low-density amorphous InGaZnO4 (4.75 g/cm³), Zn atom (bonded to 3 O; to 4 O without the defect; 3.17 Å from the defect) at an O vacancy holding two H (charge +2; as one H on metal and a hydroxyl; the missing O was bonded to 1 In and 3 Zn; nearest metals Zn at 1.9 Å, In at 1.9 Å, Zn at 2.0 Å, Zn at 3.1 Å and Zn at 3.2 Å)
functional: LAK on r2SCAN geometries
remark: such values missed their lab check; a learned potential made the glass
C_Q(⁶⁷Zn): 47.2 MHz